According to r²SCAN, Ag2Au8Al in C2/m has a net magnetic moment μ of 0.00 μ_B/atom.